Simulation summary

* SiO2 on Si(001), O atom (bonded to 2 Si at 1.60 to 1.66 Å with an angle of 136°; 3.4 Å from the defect's centre; 0.6 Å into the Si from the interface) at a Si dangling bond (backed by three Si, a model of the Pb1 centre) with As in place of the Si (charge 0; 0.5 Å into the Si from the interface) in a stack: r²SCAN ΔSCF on HSE06 geometries (remark: atoms' shifts narrowly missed their lab check; one small model of the interface) core-level O 1s binding-energy shift (relative to the same atom without the defect) 0.07 eV